Calculations on the (010) surface of HgSO4·H2O in Pna21 with r2SCAN+rVV10 yield a surface energy of 0.43 J/m2.

Calculations on CuCo2Fe8(2 0 1) surface in #12 with r²SCAN yield a surface energy of 2.48 J/m2.

With r²SCAN, we obtain for NiAs-type CrSe(10-12) surface a surface energy of 0.57 J/m2.

Calculations on Sn3Ti2(1 1 0) surface in #64 with r²SCAN yield a surface energy of 1.11 J/m2.